Calculated properties

[PBEsol] Hf8C5 (space group R-3m), zirconium replacing hafnium (3-fold site), 12.5% Zr substitution: electronic DOS in a window of about ±0.4 eV centered on the Fermi energy = 0.419 states/eV per atom
[PBE] NiAl2O4 (space group Fddd) (remark: doubtful): electronic DOS in a window of about ±0.4 eV centered on the Fermi energy = 0.416 states/eV per atom, spin polarisation near the Fermi level = -99.98 %
[r²SCAN+D3(BJ)] CsCu4As3 (space group P4/mmm), tin replacing arsenic (8-fold site), 1 out of 12: electronic DOS in a window of about ±0.4 eV centered on the Fermi energy = 0.443 states/eV per atom
[r²SCAN] ordered W0.75Mo0.25N (space group P-6m2), carbon replacing nitrogen (next to 6 W), 1 out of 12: electronic DOS in a window of about ±0.4 eV centered on the Fermi energy = 0.493 states/eV per atom
[PBEsol] BaIn2SiGe (space group I4mm), neutral germanium-site vacancy, 25 atoms/cell: electronic DOS in a window of about ±0.4 eV centered on the Fermi energy = 0.417 states/eV per atom
[PBEsol] Ti2NbTa2C5 (space group R3m): electronic DOS in a window of about ±0.4 eV centered on the Fermi energy = 0.309 states/eV per atom
[PBE] Hf2Zr2CN3 (space group R-3m), oxygen replacing nitrogen (next to 3 Hf and 3 Zr), 1 out of 12: electronic DOS in a window of about ±0.4 eV centered on the Fermi energy = 0.284 states/eV per atom
[PBEsol] ordered Zr0.5Ti0.5Si2 (space group Amm2), neutral silicon-site vacancy (site 2 of 4), 30 atoms/cell: electronic DOS in a window of about ±0.4 eV centered on the Fermi energy = 0.295 states/eV per atom
[r²SCAN] Si4GeC3 (space group P-43m), neutral native carbon interstitial, 32 atoms/cell (remark: doubtful): electronic DOS in a window of about ±0.4 eV centered on the Fermi energy = 0.180 states/eV per atom
[WC] FePtNi4 (space group P3m1), lithium replacing nickel (next to 9 Ni and 3 Pt), 25% Li substitution: electronic DOS in a window of about ±0.4 eV centered on the Fermi energy = 0.904 states/eV per atom, spin polarisation near the Fermi level = -46.45 %, total magnetic moment per cell = 4.258 Bohr magnetons, largest on-site spin moment = 2.573 Bohr magnetons
[rev-vdW-DF2] TiMoTe4 (space group P-6m2): electronic DOS in a window of about ±0.4 eV centered on the Fermi energy = 0.414 states/eV per atom
[PBE] CSi3 (space group R3m), neutral silicon-site vacancy (next to 3 C), 28 atoms/cell: electronic DOS in a window of about ±0.4 eV centered on the Fermi energy = 0.170 states/eV per atom
[LDA] PtCuAl4 (space group R-3m), tin replacing aluminum (10-fold site), 1 out of 16: electronic DOS in a window of about ±0.4 eV centered on the Fermi energy = 0.336 states/eV per atom
[r²SCAN] palladium (space group Fm-3m), platinum substitutional, 1 out of 27 (remark: doubtful): electronic DOS in a window of about ±0.4 eV centered on the Fermi energy = 1.505 states/eV per atom
[PBE] niobium diselenide, 2D sheet (remark: doubtful): electronic DOS in a window of about ±0.4 eV centered on the Fermi energy = 0.709 states/eV per atom
[PBE+SOC] Au3In (space group Pmmn): electronic DOS in a window of about ±0.4 eV centered on the Fermi energy = 0.315 states/eV per atom
[PBEsol] FeNi3Si2 (space group Amm2): electronic DOS in a window of about ±0.4 eV centered on the Fermi energy = 0.709 states/eV per atom, Fe2Si–Ni2Si mixing energy (I4/mmm endmembers as reference) = 53.33 meV/atom
[PBE] Nb2VCN2 (space group I4/mmm), neutral niobium-site vacancy, 30 atoms/cell: electronic DOS in a window of about ±0.4 eV centered on the Fermi energy = 0.446 states/eV per atom
[LDA] ordered Si0.5Ge0.25Sn0.25 (space group P3m1), neutral tin-on-silicon antisite defect (next to 3 Ge and 1 Si), 32 atoms/cell: electronic DOS in a window of about ±0.4 eV centered on the Fermi energy = 0.098 states/eV per atom
[LDA] Ag3Cu3Sn2 (space group Pmm2), cadmium replacing silver (site 2 of 2), biaxially strained by -0.75% in the ordered crystal's own (100) plane, 1 out of 12: electronic DOS in a window of about ±0.4 eV centered on the Fermi energy = 0.259 states/eV per atom
[PBEsol] YIn3N4 (space group Pm-3m), neutral nitrogen-site vacancy (next to 4 In and 2 Y), 32 atoms/cell: electronic DOS in a window of about ±0.4 eV centered on the Fermi energy = 0.142 states/eV per atom
[revTPSS] TiIrO4 (space group Cmmm): electronic DOS in a window of about ±0.4 eV centered on the Fermi energy = 0.357 states/eV per atom
[r²SCAN] Li3Zn (space group Fm-3m): electronic DOS in a window of about ±0.4 eV centered on the Fermi energy = 0.404 states/eV per atom
[LDA+SOC] Pd5CdSe (space group P4/mmm): electronic DOS in a window of about ±0.4 eV centered on the Fermi energy = 0.375 states/eV per atom
[r²SCAN] Nb12Al2GaSn (space group Fm-3): electronic DOS in a window of about ±0.4 eV centered on the Fermi energy = 1.167 states/eV per atom, Nb6AlGa–Nb6AlSn mixing energy (Pm-3 endmembers as reference) = 0.195 meV/atom
[PBEsol] NaAg2 (space group Fd-3m): electronic DOS in a window of about ±0.4 eV centered on the Fermi energy = 0.282 states/eV per atom
[LDA] Nb2CS2 (space group R-3m), phosphorus replacing sulfur, 1 out of 14: electronic DOS in a window of about ±0.4 eV centered on the Fermi energy = 0.296 states/eV per atom
[r²SCAN] HfZr2N3 (space group P-3m1), sodium replacing hafnium, 25% Na substitution: electronic DOS in a window of about ±0.4 eV centered on the Fermi energy = 0.265 states/eV per atom
[PBE+D3(BJ)] NbWS3Se (space group P3m1), +2% biaxial strain in the (0001) plane (remark: doubtful): electronic DOS in a window of about ±0.4 eV centered on the Fermi energy = 0.374 states/eV per atom
[LDA] CdAg (space group P4/mmm): electronic DOS in a window of about ±0.4 eV centered on the Fermi energy = 0.262 states/eV per atom
[optB88-vdW] ZnSb2 (space group Pa-3): electronic DOS in a window of about ±0.4 eV centered on the Fermi energy = 0.490 states/eV per atom
[r²SCAN+D3(BJ)] 3R-CaSi2 (space group R-3m) (remark: doubtful: the average over energy may be far from the value at the Fermi level itself, and can even change the other way): electronic DOS in a window of about ±0.4 eV centered on the Fermi energy = 0.169 states/eV per atom